{"compound": "rhombohedral ordered In₀.₄Ga₀.₂Al₀.₄N", "space_group": "R3m", "system": "+1% uniaxial strain along [1-100]", "method": "DFT-PBEsol", "energy relative to the unstrained structure [meV/atom]": 0.835, "tension-positive uniaxial stress [GPa]": 2.136}
{"compound": "Hf2SnS2Se4", "space_group": "P3m1", "system": "-3% biaxial strain in the (0001) plane", "method": "PET-OMAD-S+D3(BJ) (machine-learned potential)", "energy relative to the unstrained structure [meV/atom]": 17.95, "average in-plane stress (σ_xx + σ_yy)/2 (tensile > 0) [GPa]": -4.474}
{"compound": "geikielite (TiMgO₃)", "space_group": "R3̄", "system": "+2% biaxial strain in the (11-20) plane", "method": "DFT-PBEsol", "energy relative to the unstrained structure [meV/atom]": 7.436, "average in-plane stress (σ_xx + σ_yy)/2 (tensile > 0) [GPa]": 5.677}
{"compound": "rhombohedral In₃Sc₄N₇", "space_group": "R3m", "system": "-4.5% uniaxial strain along [0001]", "method": "DFT-r2SCAN", "energy relative to the unstrained structure [meV/atom]": 27.18, "tension-positive uniaxial stress [GPa]": -15.93}
{"compound": "Au2Ge2BiSb", "space_group": "Pm", "system": "-1% uniaxial strain along [001]", "method": "DFT-PBEsol", "remark": "doubtful: the k-mesh, or the interpolation on it, may be too coarse", "energy relative to the unstrained structure [meV/atom]": 0.172, "tension-positive uniaxial stress [GPa]": -0.507}
{"compound": "Pb2AlTaO6", "space_group": "Fm-3m", "system": "-2% biaxial strain in the (001) plane", "method": "DFT (LDA)", "energy relative to the unstrained structure [meV/atom]": 10.98, "average in-plane stress (σ_xx + σ_yy)/2 (tensile > 0) [GPa]": -7.658}
{"compound": "Ga2PAs", "space_group": "P3m1", "system": "+1% biaxial strain in the (0001) plane", "method": "DFT-r2SCAN", "energy relative to the unstrained structure [meV/atom]": 2.427, "average in-plane stress (σ_xx + σ_yy)/2 (tensile > 0) [GPa]": 1.895}
{"compound": "trigonal AlIn₂N₃", "space_group": "P3m1", "system": "-1% uniaxial strain along [0001]", "method": "DFT-PBEsol", "energy relative to the unstrained structure [meV/atom]": 1.228, "tension-positive uniaxial stress [GPa]": -2.653}
{"compound": "rhombohedral ordered Cd₀.₂₅Zn₀.₇₅Se", "space_group": "R3m", "system": "+2.4% biaxial strain in the (11-20) plane, other dimensions held", "method": "DFT-r2SCAN", "energy relative to the unstrained structure [meV/atom]": 11.86, "average in-plane stress (σ_xx + σ_yy)/2 (tensile > 0) [GPa]": 3.107}
{"compound": "trigonal Al₂GaP₂As", "space_group": "P3m1", "system": "+2% uniaxial strain along [11-20], other dimensions held", "method": "PET-OMAD-S (machine-learned potential)", "energy relative to the unstrained structure [meV/atom]": 3.566, "tension-positive uniaxial stress [GPa]": 2.654}
{"compound": "monoclinic SiO₂", "space_group": "P2₁/c", "system": "+0.75% biaxial strain in the (100) plane", "method": "DFT-PBEsol", "energy relative to the unstrained structure [meV/atom]": -1.423, "average in-plane stress (σ_xx + σ_yy)/2 (tensile > 0) [GPa]": 0.381}
{"compound": "orthorhombic Tl₂H₂I₃Br", "space_group": "Fmm2", "system": "+1% biaxial strain in the (001) plane", "method": "DFT-PBEsol", "energy relative to the unstrained structure [meV/atom]": 0.552, "average in-plane stress (σ_xx + σ_yy)/2 (tensile > 0) [GPa]": 0.284}
{"compound": "hexagonal AlB₂N₃", "space_group": "P6₃mc", "system": "-0.5% biaxial strain in the (0001) plane", "method": "DFT-PBEsol", "energy relative to the unstrained structure [meV/atom]": 0.890, "average in-plane stress (σ_xx + σ_yy)/2 (tensile > 0) [GPa]": -3.534}
{"compound": "orthorhombic ordered Si₀.₅Ge₀.₅", "space_group": "Fmmm", "system": "-1.5% biaxial strain in the (001) plane", "method": "PET-OMAD-S (machine-learned potential)", "energy relative to the unstrained structure [meV/atom]": 4.356, "average in-plane stress (σ_xx + σ_yy)/2 (tensile > 0) [GPa]": -2.101}
{"compound": "rhombohedral ordered Cd₀.₆Zn₀.₄S₀.₈Se₀.₂", "space_group": "R3m", "system": "-0.5% uniaxial strain along [11-20]", "method": "Stillinger-Weber (force field)", "energy relative to the unstrained structure [meV/atom]": 0.199, "tension-positive uniaxial stress [GPa]": -0.529}
{"compound": "tetragonal AuKSe₂", "space_group": "P4/mbm", "system": "-3% biaxial strain in the (100) plane, other dimensions held", "method": "DFT-r2SCAN", "energy relative to the unstrained structure [meV/atom]": 13.09, "average in-plane stress (σ_xx + σ_yy)/2 (tensile > 0) [GPa]": -2.665}
{"compound": "monoclinic ZnAsS₃", "space_group": "C2/m", "system": "+1% biaxial strain in the (001) plane", "method": "PET-MAD-S 1.6+D3(BJ) (machine-learned potential)", "energy relative to the unstrained structure [meV/atom]": 1.874, "average in-plane stress (σ_xx + σ_yy)/2 (tensile > 0) [GPa]": 1.423}
{"compound": "rhombohedral graphite (C)", "system": "-1.2% biaxial strain in the (0001) plane", "method": "rev-vdW-DF2", "energy relative to the unstrained structure [meV/atom]": 10.51, "average in-plane stress (σ_xx + σ_yy)/2 (tensile > 0) [GPa]": -15.89}
{"compound": "trigonal ordered Ge₀.₁₂₅Si₀.₈₇₅", "space_group": "P3m1", "system": "-0.5% biaxial strain in the (10-10) plane", "method": "PET-OMAD-S (machine-learned potential)", "energy relative to the unstrained structure [meV/atom]": 0.540, "average in-plane stress (σ_xx + σ_yy)/2 (tensile > 0) [GPa]": -0.873}
{"compound": "monoclinic ordered Sr₀.₅Ca₀.₅YAu₂Zn₂", "space_group": "C2/m", "system": "+2.4% biaxial strain in the (001) plane", "method": "HISS", "energy relative to the unstrained structure [meV/atom]": 7.708, "average in-plane stress (σ_xx + σ_yy)/2 (tensile > 0) [GPa]": 2.161}
{"compound": "tetragonal perovskite HfSrO₃", "system": "+1.5% biaxial strain in the (110) plane, other dimensions held", "method": "optB88-vdW", "energy relative to the unstrained structure [meV/atom]": 7.792, "average in-plane stress (σ_xx + σ_yy)/2 (tensile > 0) [GPa]": 5.848}
{"compound": "orthorhombic In₂Ba₂O₅", "system": "+2.4% uniaxial strain along [100], other dimensions held", "method": "DFT-r2SCAN", "energy relative to the unstrained structure [meV/atom]": 4.557, "tension-positive uniaxial stress [GPa]": 3.483}
{"compound": "rhombohedral B₂PSb", "space_group": "R3m", "system": "+4.5% biaxial strain in the (11-20) plane, other dimensions held", "method": "DFT-r2SCAN", "energy relative to the unstrained structure [meV/atom]": 57.51, "average in-plane stress (σ_xx + σ_yy)/2 (tensile > 0) [GPa]": 12.54}
{"compound": "GaB2N2P", "space_group": "I-4m2", "system": "-1.5% biaxial strain in the (110) plane", "method": "DFT-PBEsol", "energy relative to the unstrained structure [meV/atom]": 5.985, "average in-plane stress (σ_xx + σ_yy)/2 (tensile > 0) [GPa]": -6.751}